With RPBE//rev-vdW-DF2, we obtain for N₂H₄(ads) on Rh(211) with an initial EtCp coverage of 1.7 per nm² (simulation cell of 1.78 nm² in the surface plane) (remark: the same calculation in rev-vdW-DF2 missed its lab check on clean surfaces; the clean surface's cell may differ in width) a change in adsorption energy from the clean surface (positive if weaker) of 0.36 eV.
Calculations on Si₃H₈ adsorbed at Co/Si-terminated CoSi(100) with 1.3 nm⁻² of pre-adsorbed iPr-amd (1.56 nm² cell, iPr-amd: N,N'-diisopropylacetamidinate) with rev-vdW-DF2 (remark: this method missed its lab check on clean surfaces; an adsorbate has partly split; an adsorbed state may be short-lived; it may split as it lands; the clean surface's cell may differ in width) yield a change in adsorption energy from the clean surface (positive if weaker) of 0.28 eV.
Calculations on CH₂OH* on Ru(101̄5) bearing 2.4 pre-adsorbed N,N′-dimethylacetamidinate (Me-amd) ligands per nm² (1.69 nm² cell, Me-amd: N,N'-dimethylacetamidinate) with RPBE//rev-vdW-DF2 (remark: the same calculation in rev-vdW-DF2 missed its lab check on clean surfaces; the clean surface's cell may differ in width) yield a change in adsorption energy from the clean surface (positive if weaker) of 0.90 eV.
With r²SCAN+rVV10//rev-vdW-DF2, we obtain for Si₂Cl₆ adsorbed on Ni/Si-terminated NiSi(111) precovered with 1.9 Me-amd per nm² (1.54 nm² cell, Me-amd: N,N'-dimethylacetamidinate) (remark: the same calculation in rev-vdW-DF2 missed its lab check on clean surfaces; the search may have missed a lower arrangement of the layer; the clean surface's cell may differ in width) a change in adsorption energy from the clean surface (positive if weaker) of -0.14 eV.